{"formula": "TiAuZn2", "case": "(110)-oriented film, ca. 9 Å thick, outermost zinc exchanged for magnesium", "xc": "r²SCAN", "workfunction [eV]": 4.1}
{"formula": "Au3InSb2", "sg": "I4/mmm, No. 139", "case": "(110) face, thickness t = 8.4 Å", "xc": "LDA", "workfunction [eV]": 4.6}
{"formula": "MgZrRh", "sg": "P4/nmm, No. 129", "case": "(100) face, thickness t = 9.7 Å", "xc": "HSE12s", "workfunction [eV]": 3.7}
{"formula": "Pd2In", "sg": "C2/m, No. 12", "case": "(110) face, thickness t = 7.4 Å", "xc": "r²SCAN", "workfunction [eV]": 4.4}
{"formula": "Mg4Au3Ga", "sg": "P4/mmm, No. 123", "case": "(110) face, thickness t = 11.6 Å", "xc": "PBEsol", "workfunction [eV]": 4.1}
{"formula": "Ca4Ir", "sg": "I41/amd, No. 141", "case": "(001) face, thickness t = 4.0 Å", "xc": "r²SCAN", "remark": "doubtful", "workfunction [eV]": 2.6}
{"formula": "Ni2AgSi", "case": "(110)-oriented film, ~8 Å thick, indexed on the ordered crystal's axes, outermost Ag replaced by Zn", "xc": "PBEsol", "workfunction [eV]": 4.7}
{"formula": "Ti2NbGe6", "sg": "C222, No. 21", "case": "(001) face, thickness t = 20.2 Å", "xc": "r²SCAN", "workfunction [eV]": 4.2}
{"formula": "CoPt2Ni3", "sg": "P-3m1", "case": "(10-10) surface, 9.1 Å film", "xc": "PBEsol", "workfunction [eV]": 5.2}
{"formula": "BaPdZnAl", "sg": "R3m, No. 160", "case": "(11-20) face, thickness t = 8.7 Å", "xc": "PBEsol", "workfunction [eV]": 2.9}
{"formula": "CaCuBi", "case": "(110)-oriented film, ca. 9 Å thick, outermost calcium exchanged for barium", "xc": "LDA", "workfunction [eV]": 1.7}
{"formula": "AuNiSb", "sg": "F-43m", "case": "(110) surface, 4.2 Å film", "xc": "r²SCAN+rVV10", "workfunction [eV]": 4.8}